Computed values

compound, symmetry, case, method, "distance from the S atom to its nearest neighbour, Cu (charge 0) [Å]", displacement of the S atom from the lattice site (charge 0) [Å]
Cu2O, Pn-3m, S on O's site, DFT (r2SCAN), 2.09, 0.01